Simulation summary

DFT-PBE predicts that monoclinic Mo₂WTa in P2/m, no. 10 (remark: doubtful: it includes the strain energy of another functional's geometry) has a formation energy of -0.08 eV per atom.